{"formula": "V8Ru", "sg": "I4/mmm", "case": "(101) surface, 11.2 Å film", "xc": "N12", "density of states within about 0.2 eV of the Fermi level [states/eV per atom]": 1.294}
{"formula": "Ti3In", "sg": "Fm-3m", "case": "neutral In-on-Ti antisite (next to 4 In and 4 Ti), 32-atom cell", "xc": "DFT-HSE06", "density of states within about 0.4 eV of the Fermi level [states/eV per atom]": 0.465, "spin polarisation near the Fermi level [%]": -7.45, "largest spin moment on one atom [μB]": 1.729}
{"formula": "Zr3AlN", "case": "(110) slab, ~10 Å thick", "xc": "HISS", "work function [eV]": 3.25}
{"formula": "BaAgF6", "sg": "C2/m", "xc": "DFT (LDA)", "remark": "doubtful", "volume [Å³/atom]": 13.7}
{"formula": "Ag3Ga2AlSe6", "sg": "I-4", "case": "mercury substituting for gallium (site 2 of 3), 1 out of 4", "xc": "HSE12s", "theoretical widest gap near the Fermi level [eV]": 1.658, "theoretical gap between filled and empty levels [eV]": 0.000}
{"formula": "InGa2AlAs4", "sg": "I-4", "case": "neutral gallium antisite on the aluminum site, 32-atom supercell, referenced to the pure elements", "xc": "SevenNet-0 (machine-learned potential)", "defect formation energy [eV]": 0.37}
{"formula": "PrNi4Cd", "sg": "F-43m", "case": "mercury substituting for cadmium, 1 out of 4", "xc": "DFT-r2SCAN", "largest spin moment on one atom [μB]": 1.875}
{"formula": "TaNb2WCo8", "sg": "P3m1", "case": "hafnium substituting for niobium (next to 12 Co, 1 Nb and 3 W), 1 out of 6", "xc": "BEEF-vdW", "remark": "doubtful: it includes the strain energy of another functional's geometry", "substitution energy [eV]": -0.45}